{"formula": "alpha-Al₂O₃", "sg": "No. 167", "case": "magnesium replacing aluminum, charge -1, atom: O with 3 Al at 1.81 to 1.92 Å and 1 Mg at 1.95 Å, 1.9 Å from the defect", "xc": "r2SCAN meta-GGA", "ground-state Bader charge of O [e]": -1.66, "O Bader charge variation ΔQ with respect to the perfect lattice [e]": 0.01}